rhombohedral HfSr$_{4}$O$_{6}$ in R$\bar{3}$c, neutral strontium-site vacancy (V$_{Sr}$) (8-fold site), supercell size: 44 atoms; HISS; theoretical widest gap in the density of states around E$_{F}$ 3.911 eV; theoretical E$_{LUMO}$ − E$_{HOMO}$ 1.714 eV; net spin magnetic moment per cell 2 μB; highest spin magnetic moment among all atomic sites 0.788 μB